Computed values

Within DD-r²SCANH, Rb2TaNbO6 in R3m (using the K2TaNbO6 cell parameters) is found to have a calculated minimum direct band gap of 3.699 eV.
LiAgHgSiSe3Te in P1 was studied in HISS+SOC, where its calculated minimum direct band gap equals 1.790 eV.